DFT results

At the HSE06 level, a defect pair of silver replacing zinc and aluminum replacing zinc in wurtzite ZnO (+1 charge state, S = 1/2, symmetry close to C1) shows a N↑ − N↓ summed over all Ag atoms of 0.42 electrons, a N↑ − N↓ summed over all Al atoms of 0.00 electrons, a N↑ − N↓ summed over all O atoms of 0.56 electrons and a N↑ − N↓ summed over all Zn atoms of 0.02 electrons.
At the r2SCAN level, a defect pair of the arsenic vacancy and hydrogen in an interstitial position in zinc-blende AlAs (charge -1, Cs symmetry, local vibrational mode: the highest of 5, mainly a stretch of Al-H) (remark: rough, as the stretch pulls hard on its neighbours) shows a vibrational frequency in the harmonic approximation of 1718 cm^-1, an ω$_{harm}$ (64-site cell, 1 k-point) of 1708 cm^-1 and a harmonic frequency with the defect's H replaced by D of 1227 cm^-1.
At the r²SCAN ΔSCF level, an O atom (neighbours Ga at 1.87 Å (which has 4 O), Ga at 1.88 Å (5 O), Ga at 1.90 Å (3 O); 2.64 Å from the defect) at interstitial H (charge -1; as H on metal; nearest metals Ga at 1.5 Å, Ga at 3.0 Å, Ga at 3.0 Å, Ga at 3.2 Å and Ga at 3.3 Å) in amorphous InGaO_x (In/Ga = 1/5) (remark: not checked against measurements; a learned potential made the glass; usually not the lowest form at this charge; without the cell's charged background, about 0.2 eV higher per unit of positive charge) shows an O 1s core-level shift (CLS) from the mean O binding energy in the pristine film of 0.08 eV.
According to rev-vdW-DF2//r²SCAN+rVV10, the ligand transfer F* + SiCl4 → Cl* + SiFCl3, which hands Cl to a top Ga atom (originally bonded to 5 F; already with 1 Cl in place of as many F) on GaF3(01-12) at its fivefold site (2.01 nm² cell) (remark: r2SCAN+rVV10 missed its lab check on barriers; a higher saddle may lie on the way; other bonds change too; the saddle covers only a later part of the step; the saddle covers only part of the step) has a reverse barrier from the adsorbed products of 0.46 eV.
According to LDA, polar Pca2₁ Hf$_{0.75}$Zr$_{0.25}$O$_2$ containing Gd on 12.5% of cation sites together with compensating O-site vacancies on 3.12% of O sites (fully relaxed, one Hf$_{21}$Zr$_7$Gd$_4$O$_{62}$ special quasirandom structure (SQS), single-domain, x_1 along the long axis and x_3 along P, with P referenced to fluorite) (remark: not checked against measurements) has an elastic stiffness coefficient c11 (Voigt notation) of 359 GPa, an elastic stiffness coefficient c22 (Voigt notation) of 387 GPa, an elastic stiffness coefficient c33 (Voigt notation) of 388 GPa, an elastic stiffness coefficient c23 (Voigt notation) of 141 GPa, an elastic stiffness coefficient c13 (Voigt notation) of 134 GPa and an elastic stiffness coefficient c12 (Voigt notation) of 159 GPa.
At the r2SCAN level, an O atom (bonded to 3 In; 2.77 Å from the defect) at an O vacancy with one H 2.7 Å away (charge -1; as H on metal; the missing O was bonded to 3 In and 1 Zn; the metals nearest to the vacant site are In at 1.5 Å, In at 2.1 Å, Zn at 2.2 Å, In at 2.4 Å and In at 3.7 Å) in amorphous In-Zn oxide (In:Zn = 2:1) (remark: such values missed their lab check; a learned potential made the glass; it may ionize in a larger cell; metals trap two of the electrons, and in HSE06 such forms are almost never as stable as charge +1) shows a ¹⁷O QCC (C_Q) of 4.18 MHz and an asymmetry parameter of the nuclear quadrupole interaction of 0.45.
At the r²SCAN-D4/SMD//B3LYP-D4 level, the aqueous cleavage of the Hf-O bond of Hf(OH)3-OHf(OH)3 (a cluster model of HfO2) by HF (2 further explicit waters, etchant at 1 mol/L, a path on which the metal first binds the new group) (remark: this method missed its lab check; the metal has fewer neighbors than in many solids, so may react far more easily than its film; the metal may hold too few waters; ωB97M-V's barriers on metals are below measured ones; forms with a further bridge, which can be much lower, were left out) shows a Δ‡G at 25 °C (greatest increase from the reactants or any preceding local minimum) of 47.0 kJ/mol and a log10 of the reaction rate per bond in 1/s from the Eyring equation at 25 °C with 1 M etchant of 4.6.
According to LAK on r²SCAN geometries, a Ga atom (bonded to 4 O; 2.75 Å from the defect) at interstitial H (charge -1; as H on metal; nearest metals Zn at 1.6 Å, Ga at 1.8 Å, Ga at 2.4 Å, Ga at 2.8 Å and Ga at 2.9 Å) in amorphous In-Ga-Zn oxide (In:Ga:Zn = 1:4:1) (remark: such values missed their lab check; a learned potential made the glass; usually not the lowest form at this charge; includes a lasting rearrangement of the glass) has a gallium-71 quadrupolar coupling C_Q of 22.9 MHz.
At the HSE06 level, a defect pair of copper replacing gallium and silicon replacing gallium in zinc-blende GaAs [F-43m] (lowest-energy configuration for each charge state) shows a formation enthalpy change ΔH$_f$ of the defect (q = -1, E$_F$ = E$_{VBM}$) at -1.5% hydrostatic volumetric strain of -59 meV, a formation enthalpy change ΔH$_f$ of the defect (q = -1, E$_F$ = E$_{VBM}$) at +1.5% hydrostatic volumetric strain of 54 meV, a change in defect formation energy at -2% biaxial strain in the (001) plane, most favorable orientation, charge state -1, Fermi level at the VBM of -184 meV, a change in defect formation energy at +2% biaxial strain in the (001) plane, most favorable orientation, charge state -1, Fermi level at the VBM of -70 meV, a change in defect formation energy at -1% strain under uniaxial stress along [110] for charge state -1, most favorable orientation, Fermi level at the VBM of -83 meV and a change in defect formation energy at +1% strain under uniaxial stress along [110] for charge state -1, most favorable orientation, Fermi level at the VBM of -16 meV.
At the r²SCAN with a full core hole level, an O atom (neighbours Zn at 1.94 Å (which has 5 O), Zn at 1.98 Å (5 O), Zn at 2.01 Å (4 O), In at 2.26 Å (6 O)) in amorphous InZnO_x (In/Zn = 1/5) (defect-free, melt-quenched sample 2, broadened by 1 eV, energy scale aligned to the experimental peak of ZnO) (remark: not checked against measurements; a learned potential made the glass) shows an O K-edge absorption cross section at the 1st of 2 peaks of 0.89 Mb and an O K-edge XAS peak cross-section (peak 2 of 2) of 0.93 Mb.
At the r²SCAN+rVV10 level, the Ti-site Fe dopant–oxygen vacancy complex at the 180° (100) domain wall in tetragonal BaTiO$_3$ (epitaxially strained to SrTiO$_3$ along a and b, q = +1, defect sites (0.5, 0.5, 0.5) and (0.5, 0, 0.5) in the nonpolar reference cell, 1 complex per 65 Å² of DW, DW constrained to migrate as a flat plane) (remark: not checked against measurements; sensitive to the k-mesh) shows an intrinsic domain-wall motion barrier (no defect) for the same wall area of 0.296 eV.
At the r²SCAN+rVV10 on r²SCAN geometries level, Mo interstitial in a-ZrO$_2$ (in charge state +1, E$_F$ = (E$_{VBM}$ + E$_{CBM}$)/2, averaged over the most favourable site per cell) (remark: not checked against measurements; a learned potential made the glass; charge or spin leaves the guest in some cells) shows a solution energy referenced to bulk Mo of 1.65 eV and a solution energy relative to an isolated Mo atom of -4.34 eV.
According to HSE06 ΔSCF, an O atom (bonded to 1 Si at 1.60 Å and 1 Hf at 1.97 Å with an angle of 128°; 2.3 Å from the defect's centre; at the SiO2/HfO2 interface nearest the channel's upper face) at an O vacancy (charge 0; 0.1 Å into the amorphous SiO2 from the SiO2/HfO2 interface nearest the channel's upper face) in a stack of HfO$_2$/SiO$_2$ gate stack on Si(001) (remark: atoms' shifts narrowly missed their lab check; one small model of the interface) has an O 1s BE shift vs. the same atom without the defect of -0.31 eV.
At the rev-vdW-DF2//r²SCAN+rVV10 level, the etch step (*O)2SiF2 + HF(g) → (*O)SiF3 + *OH (HF breaking the Si-O back bond, with a neighbouring group of the surface as the proton's relay; once the site has reacted with 1 HF) on α-cristobalite SiO2(101) with 4.9 NH2 per nm² (1.63 nm² cell) (remark: not checked against measurements; the surface is metastable, as it has a lower form) shows a ΔE$_{ads}$ prior to reaction (< 0 when bound) of -0.63 eV and a product energy relative to the separated reactants of -0.44 eV.
At the PBEsol ΔSCF on HSE06 geometries level, an Al atom (bonded to 4 O at 1.72 to 1.85 Å; 2.2 Å from the defect's centre; 2.2 Å into the amorphous Al2O3 from the interface) at an O vacancy (charge +2; 2.1 Å into the amorphous Al2O3 from the interface) in a stack of amorphous Al2O3 on amorphous In3GaZn2O8 (remark: atoms' shifts narrowly missed their lab check; one small model of the interface; includes a wider rearrangement of the stack; atoms move off their sites; the frozen core made Al's shifts 12% off in test molecules) shows a core-level shift (CLS) of Al 2p from its mean binding energy inside the pristine (defect-free) amorphous Al$_2$O$_3$ of 0.73 eV, an Al 2p ΔBE (initial-state part, ref. mean BE inside a-Al$_2$O$_3$ without the defect) of 0.77 eV and a final-state shift ΔE$_{FS}$(Al 2p) vs. the mean line inside a-Al$_2$O$_3$ without the defect of -0.04 eV.
According to r2SCAN, cubic SrTiO$_3$ (Pm-3m) with Sb at 6.25% of the Ti positions and a dopant density of 1.0 × 10²¹ /cm³ (periodic charge-neutral doping, pristine r2SCAN lattice constants, SOC not included) (remark: not checked against measurements; forms that distort the whole host were lower) has a cell volume times rms matrix element of the dopant potential between conduction states separated by 0.80 Å⁻¹ and lying 0.09 eV from the band edge of 41 eV Å³.
At the r²SCAN+rVV10 on rescaled rev-vdW-DF2 geometries level, atomic S on the Al/Co-terminated CoAl(110) surface (1.5 S atoms/nm², most stable site) (remark: the same calculation in rev-vdW-DF2 missed its lab check on pure metals; the slab may have a lower magnetic state) shows an E$_{ads}$(S) vs. H$_2$S(g) − H$_2$(g) (exothermic if < 0) of -2.14 eV.
At the PBEsol on HSE06 geometries level, chromium on a lattice site in α-Ge (at the measured lattice, charge -1, spin 3/2, about C3v symmetry, nucleus: Ge with 4 Ge at 2.45 to 2.46 Å, 6.17 Å from the atom with the most spin, mean of 6 alike) (remark: may be spin-contaminated; sensitive to the k-mesh; the isotropic part lacks core polarization) shows an isotropic hyperfine coupling A$_{iso}$ of the ⁷³Ge nucleus of 0.08 MHz and a b(⁷³Ge) (hyperfine tensor with A∥ = a + 2b) of 0.24 MHz.
According to HSE06 on r²SCAN geometries, an O atom (bonded to 3 In; 2.78 Å from the defect) at interstitial H (charge -1; as a hydroxyl; nearest metals In at 2.6 Å, In at 2.7 Å, In at 2.7 Å, In at 2.9 Å and In at 2.9 Å) in a-In$_2$O$_3$ (remark: such values missed their lab check; a learned potential made the glass; metals trap two of the electrons, and in HSE06 such forms are almost never as stable as charge +1; includes a lasting rearrangement of the glass) has a ¹⁷O QCC (C_Q) of 2.50 MHz.
At the rev-vdW-DF2 level, atomic B on B-precovered Mo(110) (24.0 B/nm²) (A = 1.75 nm²) (remark: the search may have missed a lower arrangement of the layer) shows a Bader charge on the adsorbate (net) of -0.35 e, a Δφ on adsorption of -0.12 eV and a largest harmonic frequency of the adsorbed species of 884 cm^-1.
At the ωB97M-V/SMD//B3LYP-D4 level, the aqueous-phase attack of the HF$_2$⁻ ion that cleaves the Si–N bond of Si(OH)$_3$-NHSiH$_3$ (a cluster representing silicon nitride) (associative path, 1 extra explicit water, 1 M etchant) (remark: this method missed its lab check; with so few waters the separated reactants lie too high, so the etchant seems too reactive) shows a Gibbs free energy of association of the separated reactants into the reactant complex at 25 °C of 6.3 kJ/mol, a Gibbs free energy of the first transition state (Si-F bond formation) relative to the separated reactants at 25 °C of 34.8 kJ/mol, a Gibbs free energy of the first intermediate (adduct) relative to the separated reactants at 25 °C of 19.7 kJ/mol, a G$_{rel}$ of the 2nd TS (2 H transfers, T = 25 °C, zero at isolated reactants) of 62.0 kJ/mol, a G(INT2, adduct) − G(separated reactants) at 25 °C of 7.3 kJ/mol and a ΔG(separated reactants → Si-N cleavage TS3) at 25 °C of 11.7 kJ/mol.
According to r²SCAN molecular dynamics, the recoil ejection of InF from the surface of initially bare amorphous InGaZnO$_4$ surface modified by 3.4 added HF per nm² (13.99 eV kick of the InF group as a whole away from the surface along its normal, attached through 4 In-O bonds, In 1.92 Å below the topmost atom, 1.16 nm² cell at 0 K, one trajectory, fragment = kicked atoms with any co-departing ligands, minus dropped ones) (remark: a learned potential made the glass) has a surface-normal kinetic energy of the escaping fragment at 11.8 fs of 12.46 eV, a surface-normal kinetic energy of the escaping fragment at 23.8 fs of 10.42 eV, a surface-normal kinetic energy of the escaping fragment at 37.3 fs of 8.56 eV, a surface-normal kinetic energy of the escaping fragment at 53.8 fs of 6.38 eV, a surface-normal kinetic energy of the escaping fragment at 70.3 fs of 4.42 eV and a surface-normal kinetic energy of the escaping fragment at 92.8 fs of 3.01 eV.
According to optB88-vdW//rev-vdW-DF2, HCHO adsorbed at Rh(111) with 2.5 nm⁻² of pre-adsorbed Me-amd (1.57 nm² cell, Me-amd: N,N'-dimethylacetamidinate) (remark: the same calculation in rev-vdW-DF2 missed its lab check on clean surfaces; the clean surface's cell may differ in width) has an adsorption energy penalty vs. the clean surface (positive = weaker binding) of -0.11 eV.
According to r2SCAN, cleavage along a (100) plane doped with Mo at Cu sites in Cu [Fm-3m] (3.92 Mo atoms/nm² (1 per 4 primitive surface cells), charge-neutral supercell, cleaved between atomic layers 1.79 Å apart) has a rigid decohesion energy at an opening of 0.25 Å of 0.280 J m-2, a rigid decohesion energy at an opening of 0.45 Å of 0.709 J m-2, a rigid decohesion energy at an opening of 0.59 Å of 1.057 J m-2, a rigid decohesion energy at an opening of 0.65 Å of 1.207 J m-2, a rigid decohesion energy at an opening of 0.9 Å of 1.805 J m-2 and a rigid decohesion energy at an opening of 1.4 Å of 2.711 J m-2.